quartz-type GeO2(0001), thickness t = 11.2 Å by DFT-LDA => E_vac − E_VBM 8.55 eV
ZrO2 (space group P42/nmc), (100) surface, 7.2 Å film by HSE06 hybrid DFT => electron affinity 1.81 eV; vs measured: ZrO2 (phase not stated): electron affinity 2.5 eV
ordered Sc0.5In0.5N (space group #123) by MS2 => volume per atom 12.1 Å3/atom
SnPt2S6 (space group #12) by rev-vdW-DF2 => E_form -0.50 eV/atom
SbAs3 (space group R-3m) by LAK (remark: doubtful: it includes the strain energy of another functional's geometry) => mixing energy relative to Sb and As in the R-3m structure -1.881 meV per atom
Fe2AsI (space group #187) by MACE-MPA-0 (machine-learned potential) => volume per atom 19.3 Å3/atom
rutile (TiO2), neutral Li at an interstitial site, supercell of 24 atoms, under oxygen-rich conditions by SevenNet-l3i5+D3(BJ) (machine-learned potential) => E_form -1.40 eV
WMo (space group Cmmm), (010) surface, 6.7 Å film by GGA-PBEsol => work function Φ 4.82 eV
PtS2 (space group #164) by rSCAN (remark: doubtful: it includes the strain energy of another functional's geometry) => E_form -0.42 eV/atom; vs measured: formation enthalpy -26.64 kcal/mol, or -0.3851 eV/atom (298 K)
In3Al2P4Sb(010) (space group #8), thickness t = 6.2 Å by HSE06@PBE => E_vac − E_VBM 5.66 eV
Al2NP(11-20) (space group #156), thickness t = 7.0 Å by r²SCAN+rVV10 => electron affinity 3.55 eV
spinel MgSc2Se4 (space group Fd-3m) by GGA-PBEsol => E_form -1.57 eV/atom